cubic HfOS [P2₁3] by PBE0@PBE => theoretical smallest direct gap 5.579 eV
ZrGeO4 [R-3m] by HSE06@PBE => theoretical band gap 6.28 eV
monoclinic ordered Hf₀.₅Zr₀.₅TiN [P2₁], biaxially strained by -2.4% in the (010) plane by PBE => density of states within about 0.4 eV of the Fermi level 0.523 states/eV per atom, energy relative to the unstrained cell 12.10 meV/atom, mean in-plane stress, positive in tension -5.273 GPa
ScHg2Se3F [P-6m2] by PBEsol => volume 19.8 Å³ per atom
TiSe₂, 2D form, under an in-plane biaxial strain of -2% by PBE => work function 5.28 eV
monoclinic W₃NbSi₈ [P2/m] by PET-OMAD-S (machine-learned potential) => lowest optical phonon at the zone centre (negative if imaginary) 135.6 cm⁻¹
orthorhombic ordered Na₀.₅Li₀.₅C [Imm2], biaxially strained by +1% in the (010) plane by PBE+D4 => hole mass (harmonic mean over directions) 1.710 m_e, energy relative to the unstrained cell 0.474 meV/atom, mean in-plane stress, positive in tension 0.490 GPa
tetragonal TiTaC₂ [P4/mmm] by WC => volume 10.5 Å³ per atom
V2CN [P4/mmm], at 8 GPa by LDA => theoretical band gap 0.00 eV
hexagonal ZrWAlC [P-6m2], at a pressure of 8 GPa by PBEsol => lattice constant a 3.088 Å, lattice constant c 13.72 Å, density 9.211 g/cm³, mean distance to the nearest neighbour 2.320 Å, mean distance from the Zr site to its 3 nearest neighbours 2.223 Å
trigonal ordered Mg₀.₅Cd₀.₅S₀.₅Te₀.₅ [P3m1] by PW91 => lowest optical phonon at the zone centre (negative if imaginary) 40.74 cm⁻¹
LaH2 [P42/mnm] by TPSS (remark: doubtful: it includes the strain energy of another functional's geometry) => energy relative to the fluorite structure 275.8 meV/atom
orthorhombic SrAl₂ZrO₆ [Imm2] by PBEsol (remark: doubtful) => hole mass (harmonic mean over directions) 1.299 m_e
trigonal PbSiCSn [P3m1] by rev-vdW-DF2 => density 7.495 g/cm³, mean distance to the nearest neighbour 2.449 Å, lattice constant a 3.285 Å, lattice constant c 26.03 Å, mean distance from the Pb site to its first shell of neighbours 3.054 Å
monoclinic VPtTe₄ [P2/m] by LDA (remark: doubtful: it includes the strain energy of another functional's geometry) => energy of formation -0.27 eV per atom
tetragonal LaYGa₂O₆ [P4/mmm], at a pressure of 2 GPa by PBE => volume 11.5 Å³ per atom
Y2Al3BN6 [Cm], on the lattice of In2Al3BN6 by GLLB-SC (remark: doubtful) => hole mass (harmonic mean over directions) 1.680 m_e
SnGeSi2O8 [Pmmm] by SevenNet-0 (machine-learned potential) => volume 9.6 Å³ per atom
monoclinic ordered Ga₀.₇₅Al₀.₂₅P₀.₇₅As₀.₂₅ [Cm], biaxially strained by +1.6% in the (001) plane by GFN1-xTB (tight binding) => volume 22.8 Å³ per atom
AlSi2NbO8 [I-4m2] by r2SCAN => hole mass (harmonic mean over directions) 1.844 m_e
monoclinic CdMnSe₂ [Pm], biaxially strained by +3% in the (100) plane by mBJ => net moment 0.00 μB per atom
orthorhombic Fe₂PtNi [Pmmm], with the lattice vectors of Ru₂PtNi by LDA => density of states within about 0.2 eV of the Fermi level 0.738 states/eV per atom, mean Fermi velocity 3.738 10⁵ m/s, spin polarisation near the Fermi level -47.01 %, largest spin moment on one atom 2.726 μB
In3Ga2AlP6 [P3m1], +2.4% biaxial strain in the (0001) plane, other dimensions held by PBEsol => energy relative to the unstrained cell 13.58 meV/atom, mean in-plane stress, positive in tension 3.857 GPa
SnGeS2 [Pmn21] by rev-vdW-DF2 => hole mass (harmonic mean over directions) 0.317 m_e